Calculations on a near-interfacial O vacancy in the am-Al2O3/ZnO(11-20) heterostructure (z = 4.2 Å into a-Al2O3 (z = 0 at interface 1), bonding neighbors: 3 Al) with HISS (remark: one site in one model; shallow levels aren't counted; a lower structure may be missing) yield a stable charge state q for E_F anywhere in the ZnO band gap of 2 e.